DFT results

[r²SCAN] rhombohedral NiZr3S6 (space group R-3): n(Ni 3d) per atom summed over filled states = 8.7, EF-referenced center of mass of the occupied Ni 3d partial DOS = -2.17 eV, n(Zr 4d) per atom summed over filled states = 2.8, n(S 3p) per atom summed over filled states = 4.6, EF-referenced center of mass of the occupied S 3p partial DOS = -4.12 eV
[r²SCAN] orthorhombic SrInGa (space group Imm2): n(Ga 4p) per atom summed over filled states = 2.5, EF-referenced center of mass of the occupied Ga 4p partial DOS = -2.70 eV
[r²SCAN] BaZn2P2 (space group Pnma): n(Ba 5p) per atom summed over filled states = 6.0, VBM-referenced center of mass of the occupied Ba 5p partial DOS = -13.63 eV, n(Zn 3d) per atom summed over filled states = 10, VBM-referenced center of mass of the occupied Zn 3d partial DOS = -7.42 eV, n(P 3p) per atom summed over filled states = 4.8, VBM-referenced center of mass of the occupied P 3p partial DOS = -2.75 eV
[r²SCAN] orthorhombic TaMnGa (space group Imma): n(Ta 5d) per atom summed over filled states = 4.1, EF-referenced center of mass of the occupied Ta 5d partial DOS = -2.07 eV, n(Mn 3d) per atom summed over filled states = 5.6, EF-referenced center of mass of the occupied Mn 3d partial DOS = -3.05 eV, n(Ga 4s) per atom summed over filled states = 1.1, EF-referenced center of mass of the occupied Ga 4s partial DOS = -7.83 eV
[r²SCAN] UCoGa5 (space group P4/mmm): n(U 6d) per atom summed over filled states = 3.2, EF-referenced center of mass of the occupied U 6d partial DOS = -3.33 eV, n(U 5f) per atom summed over filled states = 2.9, EF-referenced center of mass of the occupied U 5f partial DOS = -0.83 eV, n(Co 3d) per atom summed over filled states = 7.9, EF-referenced center of mass of the occupied Co 3d partial DOS = -1.87 eV
[r²SCAN] rhombohedral KAc(SeO3)2 (space group R-3): n(K 3p) per atom summed over filled states = 6.0, VBM-referenced center of mass of the occupied K 3p partial DOS = -12.03 eV, n(Ac 6d) per atom summed over filled states = 1.0, VBM-referenced center of mass of the occupied Ac 6d partial DOS = -3.20 eV, n(Ac 5f) per atom summed over filled states = 0.4, VBM-referenced center of mass of the occupied Ac 5f partial DOS = -2.52 eV
[r²SCAN] Fe2Rh (space group P4/mmm): n(Fe 3d) per atom summed over filled states = 6.6, EF-referenced center of mass of the occupied Fe 3d partial DOS = -3.19 eV, n(Rh 4d) per atom summed over filled states = 8.4, EF-referenced center of mass of the occupied Rh 4d partial DOS = -3.18 eV
[r2SCAN+rVV10] monoclinic C11H14N2O4 (space group P21): n(C 2p) per atom summed over filled states = 2.7, VBM-referenced center of mass of the occupied C 2p partial DOS = -4.41 eV, n(H 1s) per atom summed over filled states = 0.6, VBM-referenced center of mass of the occupied H 1s partial DOS = -5.30 eV, n(O 2p) per atom summed over filled states = 4.8, VBM-referenced center of mass of the occupied O 2p partial DOS = -3.54 eV
[r2SCAN+rVV10] triclinic C7H9AgF4O4S2 (space group P-1): n(Ag 4d) per atom summed over filled states = 9.9, VBM-referenced center of mass of the occupied Ag 4d partial DOS = -2.62 eV, n(H 1s) per atom summed over filled states = 0.6, VBM-referenced center of mass of the occupied H 1s partial DOS = -6.42 eV, n(C 2p) per atom summed over filled states = 2.4, VBM-referenced center of mass of the occupied C 2p partial DOS = -6.64 eV
[r²SCAN] Sillén-type BaBiO2Br (space group Cmcm): n(Ba 5p) per atom summed over filled states = 5.9, VBM-referenced center of mass of the occupied Ba 5p partial DOS = -10.92 eV, n(Bi 6s) per atom summed over filled states = 1.6, VBM-referenced center of mass of the occupied Bi 6s partial DOS = -8.20 eV, n(Bi 6p) per atom summed over filled states = 1.5, VBM-referenced center of mass of the occupied Bi 6p partial DOS = -2.94 eV
[r²SCAN] hexagonal YAuSb (space group P63/mmc): n(Sb 5p) per atom summed over filled states = 3.9, EF-referenced center of mass of the occupied Sb 5p partial DOS = -3.76 eV
[r²SCAN] monoclinic NaLiRuO3 (space group C2/m): n(Ru 4d) per atom summed over filled states = 5.9, VBM-referenced center of mass of the occupied Ru 4d partial DOS = -3.65 eV, n(O 2p) per atom summed over filled states = 5.0, VBM-referenced center of mass of the occupied O 2p partial DOS = -4.23 eV
[r2SCAN+rVV10] trigonal ScInSnI6 (space group P312): n(Sc 3d) per atom summed over filled states = 1.6, n(In 5s) per atom summed over filled states = 1.9, VBM-referenced center of mass of the occupied In 5s partial DOS = -2.93 eV, n(In 5p) per atom summed over filled states = 1.0, n(Sn 5s) per atom summed over filled states = 2.0, VBM-referenced center of mass of the occupied Sn 5s partial DOS = -5.58 eV
[r²SCAN] tetragonal ZrPdGa2 (space group P4/mmm): n(Zr 4d) per atom summed over filled states = 3.2, EF-referenced center of mass of the occupied Zr 4d partial DOS = -2.36 eV, n(Pd 4d) per atom summed over filled states = 9.2, EF-referenced center of mass of the occupied Pd 4d partial DOS = -3.35 eV, n(Ga 4s) per atom summed over filled states = 1.1, EF-referenced center of mass of the occupied Ga 4s partial DOS = -6.47 eV
[r²SCAN] orthorhombic La8In2Ga (space group Immm): n(In 5p) per atom summed over filled states = 2.1, EF-referenced center of mass of the occupied In 5p partial DOS = -1.42 eV, n(Ga 4s) per atom summed over filled states = 1.2, EF-referenced center of mass of the occupied Ga 4s partial DOS = -5.90 eV, n(Ga 4p) per atom summed over filled states = 2.1, EF-referenced center of mass of the occupied Ga 4p partial DOS = -1.43 eV
[r²SCAN] Sr2IrZn3Sn4 (space group P-4m2): n(Ir 5d) per atom summed over filled states = 8.4, EF-referenced center of mass of the occupied Ir 5d partial DOS = -2.19 eV, n(Zn 3d) per atom summed over filled states = 10, EF-referenced center of mass of the occupied Zn 3d partial DOS = -7.82 eV, n(Sn 5s) per atom summed over filled states = 1.6, EF-referenced center of mass of the occupied Sn 5s partial DOS = -7.64 eV
[r²SCAN] trigonal MgCoIO6 (space group P312): n(Co 3d) per atom summed over filled states = 7.2, VBM-referenced center of mass of the occupied Co 3d partial DOS = -1.63 eV, n(I 5p) per atom summed over filled states = 1.4, VBM-referenced center of mass of the occupied I 5p partial DOS = -7.41 eV, n(O 2p) per atom summed over filled states = 5.0, VBM-referenced center of mass of the occupied O 2p partial DOS = -3.78 eV
[r2SCAN+rVV10] InAsS3 (space group Pnma): n(S 3p) per atom summed over filled states = 4.5, VBM-referenced center of mass of the occupied S 3p partial DOS = -2.36 eV
[r²SCAN] orthorhombic Na2ErWO4(PO4) (space group Ibca): n(O 2p) per atom summed over filled states = 4.9, VBM-referenced center of mass of the occupied O 2p partial DOS = -1.90 eV
[r²SCAN] orthorhombic Sr3Pd2Ga2 (space group Pbcm): n(Pd 4d) per atom summed over filled states = 9.5, EF-referenced center of mass of the occupied Pd 4d partial DOS = -3.05 eV, n(Ga 4s) per atom summed over filled states = 1.5, EF-referenced center of mass of the occupied Ga 4s partial DOS = -6.08 eV, n(Ga 4p) per atom summed over filled states = 2.8, EF-referenced center of mass of the occupied Ga 4p partial DOS = -1.63 eV
[r²SCAN] rhombohedral Ti2GeN (space group R-3m): n(N 2p) per atom summed over filled states = 4.1, EF-referenced center of mass of the occupied N 2p partial DOS = -5.82 eV
[r²SCAN] orthorhombic ScRu3Ga2 (space group Cmmm): n(Ga 4p) per atom summed over filled states = 2.1, EF-referenced center of mass of the occupied Ga 4p partial DOS = -3.34 eV
[r2SCAN+rVV10] rhombohedral Sr4Se3 (space group R-3m): n(Se 4p) per atom summed over filled states = 5.4, EF-referenced center of mass of the occupied Se 4p partial DOS = -3.94 eV
[r²SCAN] orthorhombic KCuHfSe2S (space group Cmcm): n(K 3p) per atom summed over filled states = 6.0, VBM-referenced center of mass of the occupied K 3p partial DOS = -14.29 eV, n(Cu 3d) per atom summed over filled states = 9.7, VBM-referenced center of mass of the occupied Cu 3d partial DOS = -2.42 eV, n(Hf 5d) per atom summed over filled states = 2.7, n(Se 4p) per atom summed over filled states = 4.8